DFT results

| crystal | space group | system | method | remark | result |
|---|---|---|---|---|---|
| YCaCsTe3 | Cmcm | - | PBE | - | lattice parameter along the a axis 4.753 Å; cell length b 17.38 Å; unit cell dimension c 12.25 Å; D_calc 4.231 g/cm³; average nearest-neighbour interatomic distance 3.158 Å; average distance between Cs and its 13 nearest neighbours 4.352 Å |
| ordered PdSn0.5Ge0.5 | Pmn21 | - | LDA | - | formation energy per atom -0.54 eV/atom |
| WSeTe | - | 2D slab, bilayer, one layer rotated by 180°, Te directly above W | HSE06 | doubtful | ionisation energy 5.68 eV |
| rutile-type WO2 | - | - | r2SCAN | - | DOS within ~0.4 eV of EF 0.269 states/eV per atom |
| PtNiPdFe | P4/mmm | (1+1) SL | LDA | - | net magnetization 1.09 μB/atom |
| half-Heusler BiPtDy | - | - | PBE | - | net magnetization 1.61 μB/atom |
| MgSiS3 | Cc | - | PBEsol | - | average distance between Mg and its 4 nearest neighbours 2.471 Å |
| NiCoSi2Ge2 | P4/mmm | (2+2) SL | r2SCAN | doubtful: it includes the strain energy of another functional's geometry | formation energy per atom -0.24 eV/atom |
| ordered InSe0.5S0.5 | - | 2D slab | LDA | doubtful: it includes the strain energy of another functional's geometry | formation energy per atom -0.49 eV/atom |
| TaScO4 | Cmmm | - | PBE | - | D_calc 6.608 g/cm³; average nearest-neighbour interatomic distance 2.011 Å; lattice parameter along the a axis 6.708 Å; cell length b 6.933 Å; unit cell dimension c 3.133 Å; average distance between Ta and its 6 nearest neighbours 2.010 Å |
| Nb3Hg | Pm-3n | - | SevenNet-0 (machine-learned potential) | - | compression modulus 178 GPa |
| Ni2PtRuSi4 | Pm | (2+2) SL | PBE | - | volume per atom 13.5 Å³/atom |
| Co2Ir2PtRu | Pm | (2+2) SL | LDA | - | volume per atom 12.8 Å³/atom |
| LiMgBi | P4/nmm | - | PBEsol | - | formation energy per atom -0.40 eV/atom |
| Al2SbAs | P-4m2 | 1 + 1 superlattice | PBE | doubtful | low-frequency dielectric constant 13.1 |
| AlGaAsP | Pm | (1+1) SL | PBE | - | CBM effective mass 0.12 m_e |
| Zn2HgCdS2Se2 | P3m1 | (1+1) SL | LDA | - | CBM effective mass 0.06 m_e |
| InGaTe2 | - | sheet | PBE0+D3(BJ)-ATM | doubtful | ionisation energy 6.07 eV |
| PbBr2 | - | sheet, two layers, turned 180°, Br over Pb | HSE06@PBE | - | calculated minimum vertical band gap 3.591 eV |
| GaInB2P2Sb2 | P3m1 | (1+1) SL | PBE+D3 | - | calculated band gap 0.32 eV |
| ordered Mo0.5W0.5Si2 | Pmmn | (2+2) SL | PBEsol | - | formation energy per atom -0.52 eV/atom |
| PdCoSbAs | Pmm2 | - | SCAN | - | DOS within ~0.4 eV of EF 0.563 states/eV per atom |
| HgPbMg2Se4 | P3m1 | 3 + 3 superlattice | MS2 | doubtful: the gap is so narrow that the bands may be inverted | mh* (harmonic average over directions) 0.301 m_e |
| NbTaLi2O6 | R3 | - | PBEsol | doubtful: it includes the strain energy of another functional's geometry | formation energy per atom -2.67 eV/atom |